First-principles data

Task: estimate the r2SCAN result for O vacancy with added S near the amorphous Al$_2$O$_3$/amorphous InGaZnO$_4$ interface (0.6 Å into the amorphous Al2O3 from interface 1) (remark: one site in one model; a lower structure may be missing; not checked against measurements).
Answer: binding energy E$_b$ referenced to an isolated S atom, positive for a bound state, for the Fermi level at the conduction band minimum of amorphous InGaZnO$_4$ 1.81 eV